Within r2SCAN, the 119Sn Mössbauer spectrum of Sn2FeLa (space group P-1) is found to have a site-averaged isomer shift δIS (CaSnO3 or SnO2 reference) of 1.86 mm/s. CuSrN (space group P42/mmc) was studied in r2SCAN, where its Cu–N nearest-neighbor distance equals 1.87 angstrom and its Sr–N nearest-neighbor distance equals 2.64 angstrom. NaSiON (space group Pca21) was studied in r2SCAN, where its enthalpy of formation equals -1.9 eV per atom. Within r2SCAN+rVV10, HgYCsI6 (space group C2) is found to have a centre of gravity of the occupied I 5p states with respect to the top of the valence band of -1.25 eV. Within r2SCAN+U, PuRb2F5 (space group Pnma) is found to have a distance to the convex hull of 0.0 meV/atom and a density of 5.63 g/cm³. Within r2SCAN, Ga4Zn3CuLa2 (space group P-4m2) is found to have a density of states at the Fermi level of 0.34 per eV per atom. SnGa3Pd4La2 (space group P-4m2) was studied in r2SCAN, where its CIE 1976 lightness equals 82, its a* coordinate in CIELAB color space equals 0.00, its CIELAB yellow-blue coordinate b* equals 18 and its chroma in the CIE L*a*b* colour space equals 18. stibivanite (VSb2O5) (space group C2/c) was studied in r2SCAN+U, where its highest spin moment in any atom-centred sphere equals 0.69 Bohr magnetons. Within r2SCAN, Sc2GeTe (space group P63/mmc) (remark: metallic, and in good metals electrons carry most of the heat) is found to have an electronic contribution to the thermal conductivity (WF law, PBEsol, 300 K) of 34 W/(m·K), a bulk-to-shear modulus ratio of 1.58, a longitudinal wave velocity of 5.13 km s⁻¹, a transverse speed of sound of 3.01 km s⁻¹, an average sound speed v_avg of 3.33 km s⁻¹, a characteristic Debye temperature Θ of 347 K and a minimum lattice thermal conductivity of 0.76 W/(m·K). Within r2SCAN, CsNi2S3 (space group P-3m1) is found to have an elastic tensor component C11 of 93.8 GPa, an elastic tensor component C12 of 27.9 GPa, an elastic tensor component C13 of 16.6 GPa, an elastic tensor component C33 of 38.1 GPa, an elastic tensor component C44 of 9.6 GPa and an elastic tensor component C14 of 1.5 GPa. Within r2SCAN, RhRuLa2P2O2 (space group P-4m2) is found to have an EFG tensor eigenvalue Vzz for P of -3.20 ×10²¹ V/m² and an electric field gradient asymmetry η at the phosphorus nucleus of 0.62. Within HSE06, NiCu2Tl3F9 (space group P-3m1) is found to have a calculated band gap of 2.4 eV.